Calculated properties

Q: What does hybrid DFT (HSE06) give for La2HfZrO7 (Imma) (remark: doubtful: it includes the strain energy of another functional's geometry)?
A: The E_mix (ref. La2Zr2O7 and La2Hf2O7, both Fd-3m) is 0.136 meV atom⁻¹.